Computed values

At the HSE06 level, N on O's site in amorphous InGaZnO4 of low density (4.75 g/cm³) (at an O site originally bonded to Ga at 1.83 Å, In at 2.10 Å, In at 2.21 Å, Fermi level at the conduction band minimum, against ½N2 and ½O2) (remark: a learned potential made the glass; not checked against measurements, and a related check on crystals missed; a single hole may be bound too weakly; one site in one model) shows a formation energy (charge 0) of 4.59 eV.
At the optB88-vdW//rev-vdW-DF2 level, the CH2CH2OH adsorbate on ruthenium (0001) with ethylbenzene preadsorbed at an areal density of 1.3 nm⁻² (1.59 nm² cell, PhEt: ethylbenzene) (remark: the same calculation in rev-vdW-DF2 missed its lab check on clean surfaces) shows a formation energy (against CH4(g), H2O(g) and H2(g)) of 1.39 eV.
According to rev-vdW-DF2, (CH3)3CN/Mo(111) (remark: this method missed its lab check) has a formation energy (against CH4(g), NH3(g) and H2(g)) of 1.40 eV.
At the optB88-vdW//rev-vdW-DF2 level, cyclo[CCH(O)CH2CH2CCHCH2CH]* on Ir(111) (remark: the same calculation in rev-vdW-DF2 missed its lab check) shows a formation energy (against H2O(g), CH4(g) and H2(g)) of 6.71 eV.